bare Ru(0001), H2O adsorbed on a full inhibitor layer of butanethiol (bound by BuSH → C4H9S* + ½ H2; 5.7 per nm²), 1.57 nm² cell / r2SCAN+rVV10 / closest H···S contact, H of the molecule to S of the surface 2.30 Å / Bader net charge of the adsorbate -0.07 e
adsorbate-free Cu(100) surface, ordered monolayer of the carboxylic acid C3H6O2 (R-COOH → RCOO* + ½ H2, R = ethyl), 5.26 molecules/nm², 2 per cell / rev-vdW-DF2 (remark: this kind of calculation missed its lab check) / film thickness from the topmost atom of the uncoated substrate to the topmost atom of the monolayer, ignoring hydrogen 4.4 Å
gaseous Si2H5Cl, name: chlorodisilane / binary-encounter-Bethe (BEB) theory on Hartree-Fock orbitals with an ωB97M-V threshold (remark: not checked against measurements) / total cross section for ionization by electron impact at 12 eV 0.269 Å² / total cross section for ionization by electron impact at 15 eV 1.51 Å² / total cross section for ionization by electron impact at 20 eV 4.44 Å² / total cross section for ionization by electron impact at 30 eV 8.36 Å² / total cross section for ionization by electron impact at 50 eV 11.0 Å² / total cross section for ionization by electron impact at 70 eV 11.2 Å²
CH2NCH2(ads) → CH2N(ads) + CH2(ads) on mixed-terminated (Hf/N) HfN(100) / harmonic transition-state theory on rev-vdW-DF2 (remark: this method missed its lab check on barriers; the program warned about an electronic state) / log10 kf(200 °C) in s⁻¹ 2.6 / log10 kf(300 °C) in s⁻¹ 4.4 / log10 kf(400 °C) in s⁻¹ 5.7 / log10(k_rev/s⁻¹) at 300 °C, per site at unit coverages 5.4
C-doped Si (Fd-3m, 3.12 at.% substitutional C, 1.5×10²¹ cm⁻³), periodically repeated neutral dopants, lattice constants fixed at the undoped r2SCAN values, no SOC / r2SCAN meta-GGA (remark: not checked against measurements) / conduction band velocity normalized to the undoped band's at the level one electron per dopant would reach (corrected for the dopant array's band folding) 0.95 / conduction-band spectral weight after unfolding, at the energy one electron per impurity atom would reach 92 % / C character of the conduction band at the Fermi level corresponding to one electron per dopant 3.2 % / contribution of the replaced host atom to the conduction band before doping, at the Fermi level for one electron per dopant 3.1 %
Co(0001) (clean surface), HfCl4 adsorbed on a full inhibitor layer of aniline (bound by aniline → C6H6N* + ½ H2; 2.0 per nm²), less one molecule per cell,, 1.47 nm² supercell / r2SCAN+rVV10 / closest Cl···Co contact, Cl of the molecule to Co of the surface 2.47 Å / closest Hf···Co contact, Hf of the molecule to Co of the surface 2.38 Å / vertical position of the precursor's Hf atom relative to the topmost non-hydrogen atom of the unperturbed layer, positive above 0.0 Å / Bader net charge of the adsorbate -0.63 e
wurtzite Al0.75Sc0.25N with Mg on 4.17% of the cation sites and O on 4.17% of the anion sites, zero external stress, random alloy modelled by one Al34Sc12Mg2N46O2 SQS / HSE06 hybrid DFT / piezoelectrically stiffened longitudinal sound velocity along the c axis 9.25 km/s
TiSi2 (Fddd), free-standing 0.62 nm thick (010) film, with a the shortest axis and c the longest, 9 atomic layers, both faces Si-terminated and cut 0.72 Å above the next Ti layer, 300 K, current along [10-1] / r2SCAN meta-GGA (remark: not checked against measurements) / width-normalised ballistic conductance for a chemical potential shift of -0.2 eV 3.17 G₀/nm / width-normalised ballistic conductance for a chemical potential shift of -0.1 eV 3.46 G₀/nm / width-normalised ballistic conductance for a chemical potential shift of +0.1 eV 3.85 G₀/nm / width-normalised ballistic conductance for a chemical potential shift of +0.2 eV 3.49 G₀/nm
parallel bilayer of H-MoTe2 midway between AbA BcB and AbA CaC stacking, biaxial strain of +1%, stacking sequence read from the bottom up, capital letters denote anions / HSE06-D3(BJ) on r2SCAN+rVV10 geometries (remark: not checked against measurements; sensitive to the layer spacing, which this method didn't relax) / relative energy with respect to AbA BcB stacking 44.16 meV per unit cell
the gas-phase dissociation AlCpCl2⁻ (rearranged) → AlCpCl + Cl⁻ / ωB97M-V//ωB97X-D3(BJ) (remark: not checked against measurements) / reaction energy for dissociation at 0 K 1.91 eV
gas-phase reaction SiCl3(CH2CH2CH3) + HOSiH2OSiH2OH → SiCl2(CH2CH2CH3)(OSiH2OSiH2OH) + HCl, second reactant: a molecular model of a pair of neighbouring silanols; surface modeled: silica / transition-state theory with Eckart tunneling on PW6B95-D3(BJ)//ωB97X-D3(BJ) (remark: not checked against measurements; a proton relay through the neighboring OH wasn't searched, and can be far lower; part of the path wasn't followed, so the barrier may be higher) / log₁₀ of the rate coefficient in cm³ molecule⁻¹ s⁻¹ at 100 °C in the high-pressure limit -24.2 / log₁₀ of the rate coefficient in cm³ molecule⁻¹ s⁻¹ at 200 °C in the high-pressure limit -22.6 / log₁₀ of the rate coefficient in cm³ molecule⁻¹ s⁻¹ at 300 °C in the high-pressure limit -21.6 / log₁₀ of the rate coefficient in cm³ molecule⁻¹ s⁻¹ at 400 °C in the high-pressure limit -20.8
Pd–Xe pair (neutral atoms, isolated), spin-polarized (unrestricted), lowest state found / scalar-relativistic r2SCAN (remark: spin-contaminated, so the true ground state's may differ) / Nα − Nβ at R = 0.7 Å 0.00 / Nα − Nβ at R = 0.9 Å 0.00
pseudomorphic Nb on Pd(111), 2 monolayers / r2SCAN+rVV10 (remark: the slab's magnetism may be an artefact) / workfunction 5.13 eV / min. distance, first deposited layer to substrate palladium atoms 2.75 Å / Bader charge per atom in the first layer 0.42 e / abs(μ_spin) per atom (Hirshfeld, top layer) 0.01 μ_B / top-layer d-band center, εd − EF 0.92 eV
Al3Ru2 (I4/mmm, #139), structure type Os2Al3, tensile axis ∥ [001], other σij = 0 / r2SCAN meta-GGA / σ_true (tension, ε = 15%) 17.6 GPa / σ_true (tension, ε = 16.2%) 17.6 GPa / σ_true (tension, ε = 17.5%) 17.6 GPa / σ_true (tension, ε = 20%) 16.5 GPa
bare Rh(111), ordered monolayer of the thiol C4H10S (R-SH → RS* + ½ H2, R = butyl), 4.6 molecules per nm², 2 per cell / BEEF-vdW on rev-vdW-DF2 geometries (remark: not checked against measurements) / reaction energy per molecule relative to the uncoated surface and gas-phase molecules (negative = favorable) -1.70 eV / WF of the uncoated surface 5.36 eV
gas-phase reaction NbCl5 + HF → NbFCl4 + HCl / PBE0-D3(BJ) (remark: not checked against measurements) / reaction enthalpy at 298 K -19.2 kJ/mol / reaction entropy at 298 K and 1 bar 10 J/(mol K)
baddeleyite-type HfO2, Ba–H defect pair (Ba_Hf–H_i), C1 geometry, q = -3 / RPBE at r2SCAN's lattice (remark: may depend on the cell's size and k-points) / d_min(H–Hf) at the defect 2.029 Å
fluorinated α-Al2O3(0001), with 15.3 F per nm², ligand transfer F* + SiHCl(CH3)2 → Cl* + SiHF(CH3)2, which hands Cl to a top Al atom (originally bonded to 3 O and 3 F), 1.37 nm² cell / ωB97M-V//r2SCAN+rVV10 (remark: not checked against measurements; a surface atom is also pulled from its site; the product has a lower form) / reaction energy from the separated reactants to the separated products 2.36 eV / E_des(product) 0.93 eV
imidazole adsorbed on amorphous SiO2 with 4.1 F per nm², coverage 0.69 per nm², intact / HSE06-D3//r2SCAN+rVV10 (remark: not checked against measurements; distant slab atoms move, so it may depend on the cell's size; one small patch, and a learned potential made the glass; the surface is metastable, as it has a lower form) / E_slab+ads − E_slab − E_ads,free -1.19 eV
amorphous indium gallium zinc oxide with an atomic ratio of In:Ga:Zn = 3:1:2, Zn atom (neighbours O at 1.89, 1.99, 2.02 and 2.06 Å; nearest metal Zn at 2.90 Å), no defects, quench #1 / r2SCAN meta-GGA (remark: not checked against measurements; a learned potential made the glass) / Zn 1s binding energy shift without final-state effects, relative to the Zn average in the defect-free film 0.26 eV
(111) surface of CaF2, reaction Ca* + 2 F* + 2 HCl(g) → Ca vacancy + CaCl2(g) + 2 HF(g) at a top Ca atom (originally bonded to 7 F), 1.52 nm² surface cell / ωB97M-V//r2SCAN+rVV10 (remark: r2SCAN+rVV10 missed its lab check on which materials etch) / energy of the overall reaction per atom removed 6.12 eV
gas-phase dissociation MoCl4(NCMe)⁺ → MoCl3(NCMe)⁺ + Cl, NCMe: acetonitrile / ωB97M-V//ωB97X-D3(BJ) (remark: not checked against measurements) / reaction energy for dissociation at 0 K 2.15 eV
Si-terminated CoSi2(111) slab with one O atom substituted for Si in its uppermost atomic plane, O does not stay on-site when relaxed / r2SCAN+rVV10 on rescaled rev-vdW-DF2 geometries (remark: the same calculation in rev-vdW-DF2 missed its lab check on pure metals; the thin clean slab is slightly more stable with its upper planes slid; reference state: in this small cell a structure with slid planes lies lower) / segregation energy E_seg with respect to the same type of site at a depth of 6.1 Å (negative if this site is favoured) -1.60 eV
unimolecular gas-phase decomposition of InCl(NH2)2 to InCl(NH2) + NH2 / B2GP-PLYP-D3(BJ)//ωB97X-D3(BJ) (remark: not checked against measurements) / bond cleavage energy at 0 K 2.95 eV
rutile GeO2, germanium–oxygen divacancy (V_Ge–V_O), charge -1, spin 1/2, about Cs symmetry, nucleus: Ge with 6 O at 1.78 to 1.95 Å, 3.34 Å from the atom with the most spin, mean of 2 alike / HSE06 hybrid DFT (remark: the isotropic part lacks core polarization) / ⁷³Ge A-tensor principal component with the smallest absolute value 0.81 MHz / intermediate-magnitude principal value of the ⁷³Ge hyperfine tensor 1.02 MHz / largest-magnitude principal value of the ⁷³Ge hyperfine tensor 1.06 MHz
amorphous oxide of In and Zn in the atomic ratio 1:3, Zn atom (bonded to 4 O; 3.67 Å from the defect) at interstitial H (charge +1; as a hydroxyl; nearest metals Zn at 2.1 Å, Zn at 2.4 Å, In at 2.6 Å, In at 2.7 Å and Zn at 2.7 Å) / r2SCAN meta-GGA (remark: not checked against measurements; a learned potential made the glass; includes a lasting rearrangement of the glass; without the cell's charged background, about 0.2 eV higher per unit of positive charge; with the core hole its sign may differ) / Zn 1s binding energy shift without final-state effects, relative to the Zn average in the defect-free film -0.12 eV / ΔEB(Zn 1s, initial state) with respect to the same site in the defect-free cell 0.04 eV
In2O3 with an amorphous structure, O atom (bonded to 4 In; 2.94 Å from the defect) at interstitial H (charge -1; as H on metal; nearest metals In at 1.9 Å, In at 1.9 Å, In at 2.7 Å, In at 2.7 Å and In at 3.4 Å) / r2SCAN meta-GGA (remark: such values missed their lab check; a learned potential made the glass; usually not the lowest form at this charge; includes a lasting rearrangement of the glass; the sign means little, as η is near 1) / ¹⁷O quadrupole coupling C_Q (eQV_zz/h) 1.72 MHz / EFG asymmetry parameter η 0.98
BN (P63mc, #186), γ-line for a rigid shift of 1/3[2-1-10] on the (0001) plane, slip between the widely spaced atomic planes (shuffle) / r2SCAN meta-GGA / magnitude of the slip vector 2.544 Å
gas-phase reaction Si(NHEt)(OMe)3 → Si(NH2)(OMe)3 + C2H4 / CCSD(T)//PBE0-D3(BJ) (remark: not checked against measurements) / reaction enthalpy at 298 K 63.2 kJ/mol
N* on Si-precovered, Co/Si-terminated CoSi(100) (15.4 Si*/nm²), surface cell area 1.17 nm² / rev-vdW-DF2 (remark: the surface itself rearranges) / net Bader charge of the adsorbate -2.25 e / adsorption-induced work function shift Δφ 0.04 eV / upper end of the adsorbate's harmonic vibrational spectrum 630 1/cm
gas-phase reaction Bi(CF3)Cl2 → BiCl2 + CF3 / ωB97M(2)//PBE0-D3(BJ) (remark: not checked against measurements) / bond dissociation energy at 298 K (as an enthalpy) 187.7 kJ/mol
gas-phase reaction ZrCl3(NiPr2) → ZrCl3(NHiPr) + propene / transition-state theory on PBE0-D3(BJ) (remark: not checked against measurements) / lg(k∞/s⁻¹) at T = 200 °C -15.6 / lg(k∞/s⁻¹) at T = 300 °C -10.4 / lg(k∞/s⁻¹) at T = 400 °C -6.7